At the r2SCAN level, a C dangling bond (backed by three Si, a C adatom over a second-layer C) with added NH2 near the interface of SiO2 on the polar faces of 4H-SiC (0.4 Å into the amorphous SiO2 from interface 1, the Si face, (0001), of 4H-SiC against SiO2) (remark: one site in one model; the site was built around H, so may be tight; a lower structure may be missing; the passivant also bonds to other atoms; the defect moves or rebonds away from this site; not checked against measurements) shows a binding energy (positive if bound) relative to a free NH2 radical (charge +1 before and after) of 3.04 eV, a binding energy (positive if bound) relative to a free NH2 radical (Fermi level at the VBM of 4H-SiC) of 3.62 eV and a binding energy (positive if bound) relative to a free NH2 radical (Fermi level at mid-gap of 4H-SiC) of 3.04 eV. According to r2SCAN, a Ga dangling bond (backed by three N) with added NH2 near the interface of Si3N4 on the polar faces of GaN (0.6 Å into the GaN from interface 1, the Ga face, (0001), of GaN against Si3N4) (remark: one site in one model; the site was built around H, so may be tight; a lower structure may be missing; the passivant also bonds to other atoms; its depth differs with its charge; not checked against measurements) has a binding energy (positive if bound) relative to a free NH2 radical (charge 0 before and after) of 4.59 eV, a binding energy (positive if bound) relative to a free NH2 radical (Fermi level at the VBM of GaN) of 2.63 eV and a binding energy (positive if bound) relative to a free NH2 radical (Fermi level at mid-gap of GaN) of 3.81 eV.